Simulation summary

GeMgO4Zn [Imma] by SevenNet-l3i5 (machine-learned potential) → cell volume per atom 10.6 A^3/atom
Ca3Ge4Ir4 [I-43m], point defect V_Ca^{0}, 33 atoms per supercell, pure elements as reference by r2SCAN+SOC (remark: doubtful: it includes the strain energy of another functional's geometry) → formation enthalpy 2.71 eV
Ni2Si [Pmmn], (010) surface, 9.4 Å film by MACE-MPA-0 (machine-learned potential) → E_surf 2.06 J m-2
La2MgY [P4mm], point defect Y_La^{0} (next to 8 La and 4 Y), 32 atoms per supercell, pure elements as reference by r2SCAN-L (remark: doubtful: it includes the strain energy of another functional's geometry) → formation enthalpy 0.04 eV